Simulation summary

- Cd2BrCl5 (C2): hybrid DFT (HSE06) (remark: doubtful: it includes the strain energy of another functional's geometry) energy of mixing ΔE_mix (reference states: CdBr₃ and CdCl₃, both in space group C2) -52.17 meV atom⁻¹